wurtzite BeO, nitrogen in an interstitial position (N$_{\mathrm{i}}$), charge state -1 by r2SCAN -> d(N–O) to the closest O atom 1.41 Å, N–O stretching force constant for the nearest O atom 34.1 eV/Å², d(N–Be) for the 2 closest Be atoms 1.56 Å, N–Be stretching force constant for the 2 nearest Be neighbors 16.5 eV/Å², separation between nitrogen and its 3rd closest neighbouring beryllium atom 1.67 Å, N–Be stretching force constant for the 3rd nearest Be atom 8.0 eV/Å²